Simulation summary

Compound, Case, Theory, Remark, Ta 4f7/2 XPS peak position on a Fermi-referenced binding-energy scale calibrated with one measured line [eV]
adsorbate-free cubic-phase TaN(100) with structural distortion, "surface Ta atom (bonded to 5 N, and to F of the adsorbate; 0.5 Å below the adsorbate-free surface's top heavy atom; one of 2 alike) beside reacted F2 (split into 2 × F (on Ta)), surface coverage 0.65 nm⁻²", r2SCAN ΔSCF on r2SCAN+rVV10 geometries, "its lab check passed, but had no case like this; the thin slab distorts; the surface is metastable, as it has a lower form; the slab is probably too thin, so it may be 0.4 eV off; its calibration, in a metal, may not carry over; other products may be lower", 24.33